Simulation summary

Boltzmann equation in PET-OMat, on a structure that the potential relaxed and DFT didn't gives BaTm2UO7 in Cmcm (temperature: 300) a mean width of the phonons, as a share of their frequency, at 300 K by the Boltzmann equation in a learned potential of 22.6 %.
Boltzmann equation in PET-OMat, on a structure that the potential relaxed and DFT didn't gives Ag3HoS3 in R-3, No. 148 (temperature: 300) a mean width of the phonons, as a share of their frequency, at 300 K by the Boltzmann equation in a learned potential of 46.7 %.
Boltzmann equation in PET-MAD, on a structure that the potential relaxed and DFT didn't gives Rb2HfCl6 in P-3m1, No. 164 (temperature: 300) a mean width of the phonons, as a share of their frequency, at 300 K by the Boltzmann equation in a learned potential of 10.5 %.
Boltzmann equation in PET-MAD, on a structure that the potential relaxed and DFT didn't predicts that Na3TlGeO4 in Cc, No. 9 (temperature: 300) has a mean width of the phonons, as a share of their frequency, at 300 K by the Boltzmann equation in a learned potential of 8.1 %.
Boltzmann equation in PET-OMat, on a structure that the potential relaxed and DFT didn't predicts that KMnF3 in Pnma, No. 62 (temperature: 300) has a mean width of the phonons, as a share of their frequency, at 300 K by the Boltzmann equation in a learned potential of 10.7 %.
Boltzmann equation in PET-MAD, on a structure that the potential relaxed and DFT didn't gives ordered Cs0.5K0.5PdTe2 in C222_1, No. 20 (temperature: 300) a mean width of the phonons, as a share of their frequency, at 300 K by the Boltzmann equation in a learned potential of 12.0 %.